Computed values

antifluorite Be2C, (001)-plane biaxial strain: +3% by DFT-PBEsol → E_strained − E_unstrained 21.08 meV per atom, mean in-plane stress (negative in compression) 15.94 GPa